Calculated properties

Formula; Method; Remark; Dens. [g cm⁻³]; E-modulus [GPa]; Average number of nearest neighbors per cation; Bond length (mean) [Å]; Formation energy [eV/atom]
amorphous Si66Al28Ca6 oxide; r2SCAN+rVV10; a learned potential made the glass; 2.371; 71.3; 4.14; 1.728; -3.03
amorphous Zn79In13Mg8 oxide; r2SCAN+rVV10; a learned potential made the glass; 5.593; 98.3; 4.29; 2.012; -1.67